WC gives WMoRuCu (space group Pmm2) (remark: doubtful: it includes the strain energy of another functional's geometry) an E_f of 0.15 eV per atom.
PET-OMat-S (machine-learned potential) gives MnAg5 (space group Amm2) (remark: not the ground state) an E_f of 0.10 eV per atom.